First-principles data

r²SCAN predicts that an ordered alloy with Sn on 1 of 8 Al sites in AlN (P63mc) (wurtzite structure, neutral Al7SnN8 cell of symmetry P3m1, in shear on (10-10) along [-12-10], other stresses relaxed) (remark: run without spin, though a magnetic state lies lower at the highest stress) has a strain energy at 1.4% shear strain of 0.0 meV atom⁻¹, a strain energy at 2.4% shear strain of 0.9 meV atom⁻¹, a strain energy at 3.5% shear strain of 2.5 meV atom⁻¹, a strain energy at 7% shear strain of 13.7 meV atom⁻¹, a strain energy at 10.5% shear strain of 33.6 meV atom⁻¹ and a strain energy at 14% shear strain of 61.6 meV atom⁻¹.